DFT results

## orthorhombic PdAu<sub>2</sub>Al<sub>2</sub> (Cmc2<sub>1</sub>, orthorhombic)
r2SCAN results
nearest neighbours (Au–Al): 2.60 Å
nearest neighbours (Pd–Al): 2.64 Å